{"compound": "clean TiN (100) facet", "system": "reaction MoF6 → MoF5* + F* at a full inhibitor layer of 3-hexyne (bound by hexyne → C6H9* + ½ H2; 2.8 per nm²), less one molecule per cell,, 1.78 nm² of surface per supercell", "method": "r²SCAN+rVV10", "remark": "an unconfirmed saddle; its electronic state is in doubt", "reacting Mo-F distance at the transition state [Å]": 2.78, "reacting F-Ti distance at the transition state [Å]": 1.94}